Au₄Nb (R3̄m, no. 166)
functional: MACE-MPA-0 (machine-learned potential)
ΔEf: -0.02 eV per atom

ordered In₀.₇₅Ga₀.₂₅As(112̄0) surface (P3m1, no. 156), 8.4 Å thick layer
functional: PET-OMat-S+D3(BJ) (machine-learned potential)
specific surface energy: 0.59 J/m2

MoNbPt₁₄ (P4/mmm, no. 123), neutral N in an interstitial position (Nᵢ), relative to the pure elements, supercell of 32 atoms
functional: PET-OMAD-S (machine-learned potential)
E_form: 2.28 eV

GaHf₂Mn₃ (P6₃/mmc, no. 194), Pb at the Ga position (PbGa), 1 out of 6
functional: r²SCAN+SOC
remark: doubtful: it includes the strain energy of another functional's geometry
substitution energy E_sub: 2.26 eV

Sc4GaN5 (Immm), (010) surface, 4.5 Å film
functional: MACE-MPA-0+D3(BJ) (machine-learned potential)
specific surface energy: 1.56 J/m2

Ca4AuGa3 (Pmm2)
functional: GGA-PBEsol
DOS near EF (about ±0.4 eV): 0.656 states/eV per atom

Au₄HfSc, (010)-oriented slab, t_film ≈ 9 Å, surface ∥ parent {100}_tet
functional: GAM
work function φ: 3.96 eV

C₂SiTi₆ (P6̄, no. 174)
functional: MACE-MPA-0 (machine-learned potential)
G_VRH: 52.68 GPa
polycrystalline Young's modulus (Hill): 141.2 GPa
largest normal-mode wavenumber at the simulation cell's Brillouin-zone center: 319.9 1/cm
mixing energy relative to Ti₂Si and Ti₂C in the P6̄2m structure: -43.32 meV per atom
Poisson's ratio (Hill): 0.340
polycrystalline P-wave velocity: 6.620 km s⁻¹